Calculated properties

According to harmonic transition-state theory on optB88-vdW//rev-vdW-DF2, the decomposition of surface-bound CH₃C(CH₂)NH to surface-bound CH₃C(CH₂)N and hydrogen adatom on Cu(111) (remark: the same calculation in rev-vdW-DF2 missed its lab check on barriers) has a log10 of the rate constant of the forward reaction in s⁻¹ at 200 °C of -3.6, a log10 of the rate constant of the forward reaction in s⁻¹ at 300 °C of -0.8, a log10 of the rate constant of the forward reaction in s⁻¹ at 400 °C of 1.3 and a 300 °C reverse rate constant per site at unit coverages, log10(k/s⁻¹) of 4.0.
According to r²SCAN+rVV10, Hf(NO3)4 adsorbed on amorphous SiO2 with 4.1 OH per nm² (1.45 nm² cell) (remark: one patch of a glass that a learned potential made; the slab has a lower form) has a change in surface dipole moment per simulation cell upon adsorption (positive when its positive end faces outward) of -0.41 e Å, a zero-point energy correction to the adsorption energy of 0.08 eV and an adsorption entropy ΔS_ads at 250 °C and 1 bar, harmonic approximation of -246 J/(mol K).